First-principles data

ωB97X-D3(BJ) predicts that gaseous Nb(NMe2)5⁺ (doublet, cation of: pentakis(dimethylamido)niobium) has a min. Nb-N distance (centre to ligand) of 1.944 Å, a max. central atom-ligand distance d(Nb-N) of 2.356 Å, a smallest N–Nb–N bond angle of 80 degrees and a widest angle at niobium between two Nb–N bonds of 173 degrees.